KSr3Ta4O12 (P4/mmm), (110) surface; r2SCAN; surface energy σ 1.3 J/m^2
ReAlSi(001) slab (P4/nmm); r2SCAN; surface energy σ 2.2 J/m^2
Na4YSb3Se8(10-11) slab (R-3m); r2SCAN; surface energy σ 0.3 J/m^2
Nb2Se (P4/nmm), (001) surface; r2SCAN; surface energy σ 0.1 J/m^2
LiIn3AlAs3Se2(010) slab (Imm2); r²SCAN+rVV10; surface energy σ 0.8 J/m^2
MgB2N2(10-14) slab (R-3m); r²SCAN+rVV10; surface energy σ 0.7 J/m^2
MoTc2C2 (P63/mmc), (10-11) surface; r2SCAN; surface energy σ 3.2 J/m^2
CaSc3O5(130) slab (Cmcm); r2SCAN; surface energy σ 1.1 J/m^2
Ba4BiNSe(103) slab (I4mm); r2SCAN (remark: may be polar); surface energy σ 0.6 J/m^2
BaAg9(10-13) slab (P-31m); r2SCAN; surface energy σ 0.8 J/m^2
Ca3Ga2Si3O12 garnet(110) slab; r2SCAN; surface energy σ 1.7 J/m^2
Ni2BeSi2(10-10) slab (P-3m1), spin polarisation off; r2SCAN; surface energy σ 1.8 J/m^2
Tb2CoGeO6(10-1) slab (P2_1/c); r²SCAN+rVV10; surface energy σ 1.8 J/m^2
MgBeSi2As4(102) slab (I-4); r2SCAN; surface energy σ 0.8 J/m^2
LaDyTi2O5S2(100) slab (I4mm); r2SCAN; surface energy σ 1.0 J/m^2
Mo3Re2C4(10-11) slab (R3m); r2SCAN; surface energy σ 3.1 J/m^2